DFT results

Formula & Functional & Ru d-band center relative to E$_F$, topmost layer [eV] \\
\hline
(10$\bar{1}$0)-oriented Ru & PBEsol & -1.56 \\